Calculated properties

Nb on Ga's site in β-Ga2O3 [C2/m] (on the Ga site with 6 O neighbours at a mean 2.00 Å, net spin 0 μB at charge +2 and 1 μB at charge +1) was studied in HISS + one-dimensional multiphonon theory with HSE06 coupling (remark: other routes probably dominate; such values missed their lab check badly, and real capture can be far faster), where its direct MPE electron capture cross section at 300 K (initial charge +2) equals 7.6e-16 cm².
Within r²SCAN, a C dangling bond (backed by three Si, a C adatom over a second-layer C) with added Cl near the interface of SiO2 on the polar faces of 4H-SiC (0.4 Å into the amorphous SiO2 from interface 1, the Si face, (0001), of 4H-SiC against SiO2) (remark: one site in one model; one charge is only metastable; a lower structure may be missing; a nearby site is lower; a lower state of another sort isn't counted; the same calculation in HSE06 missed its lab check) is found to have a defect level (+1/0) above EV of 4H-SiC of -0.15 eV.
Within HSE06+D3(BJ), an O dangling bond (backed by one Si) with added H near the interface of amorphous SiO2 on monolayer MoS2 (0.7 Å into the amorphous SiO2 from interface 2) (remark: one site in one model; includes a wider rearrangement of the stack; the defect moves or rebonds away from this site; a lower structure may be missing; this method missed its lab check) is found to have a binding energy Eb referenced to an isolated H atom, positive for a bound state, with the defect charge unchanged at 0 of 5.24 eV and an Eb relative to an isolated H atom (positive if bound), EF at the valence-band maximum of monolayer MoS2 of 4.03 eV.
Within optB88-vdW//rev-vdW-DF2, Ru(chd)(CO)3 adsorbed on Ru(0001) precovered with 3.8 CO per nm² (1.59 nm² cell, chd: 1,3-cyclohexadiene) (remark: the same calculation in rev-vdW-DF2 missed its lab check on clean surfaces) is found to have an Ead (negative = bound) of -3.54 eV and a ΔΔE_ads vs. clean surface (positive = weaker binding) of -0.09 eV.
an antiparallel bilayer of H-WTe2 on PtS2 midway between AbC AcA and AbC BaB stacking (sites lettered from the bottom, anions in capitals, strained to a common lattice) was studied in LDA (remark: not checked against measurements), where its energy relative to AbC AcA stacking equals 49.90 meV per unit cell, its d_int (distance between the layers' facing atomic planes) equals 3.133 Å and its change in electrostatic potential from the bottom vacuum to the top vacuum equals 361.8 mV.
Within HSE06 + one-dimensional multiphonon theory, C_O-Li_i in quartz (silicon(IV) oxide) [P3221] (net spin 2 μB at charge +1 and 1 μB at charge 0, in a metastable form at charge +1) (remark: a lower electronic state was found; the pair isn't bound at some charges; depends on where the coupling is taken; such values missed their lab check badly, and real capture can be far faster) is found to have a direct multiphonon-emission cross section for valence-band hole capture at 300 K, q = 0 of 3.8e-15 cm², a direct multiphonon-emission cross section for valence-band hole capture at 150 K, q = 0 of 4.9e-15 cm², a direct multiphonon-emission cross section for valence-band hole capture at 450 K, q = 0 of 3.4e-15 cm², a nonradiative hole capture coefficient at 300 K, direct multiphonon emission, for a centre initially in charge state 0 of 2.1e-08 cm³/s and a local Arrhenius activation energy of the cross-section for capturing a hole at charge 0, near 300 K of -0.01 eV.
gaseous SiMe2(NC4H8) (name: dimethyl(pyrrolidino)silicon) was studied in binary-encounter-Bethe (BEB) theory on G0W0 levels//ωB97X-D3(BJ) (remark: not checked against measurements), where its total electron-impact ionization cross section at 8 eV equals 0.254 Å², its total electron-impact ionization cross section at 10 eV equals 0.786 Å², its total electron-impact ionization cross section at 12 eV equals 1.58 Å², its total electron-impact ionization cross section at 15 eV equals 4.07 Å², its total electron-impact ionization cross section at 20 eV equals 9.45 Å² and its total electron-impact ionization cross section at 30 eV equals 17.1 Å².
Within G0W0@ωB97X-D3(BJ)//ωB97X-D3(BJ), gaseous TiCl2(OH)2 (name: dichlorodihydroxotitanium) (remark: not checked against measurements) is found to have a binding energy of occupied level 1, counted from the highest, with levels of like energy grouped of 11.4 eV, a binding energy of occupied level 2, counted from the highest, with levels of like energy grouped of 11.6 eV, a binding energy of occupied level 3, counted from the highest, with levels of like energy grouped of 11.9 eV, a binding energy of occupied level 4, counted from the highest, with levels of like energy grouped of 12.4 eV, a binding energy of occupied level 5, counted from the highest, with levels of like energy grouped of 12.7 eV and a binding energy of occupied level 6, counted from the highest, with levels of like energy grouped of 13.1 eV.